| Compound | Space group | Case | Functional | Average DOS within approximately ±0.2 eV of the Fermi level [states/eV per atom] | Mean Fermi speed [10⁵ m/s] | E_strained − E_unstrained [meV/atom] | Mean in-plane stress σ_∥ (positive = tensile) [GPa] |
|---|---|---|---|---|---|---|---|
| Rh | P63/mmc, hexagonal | +1% (0001) biaxial strain | DFT-LDA | 1.449 | 4.182 | 5.215 | 5.776 |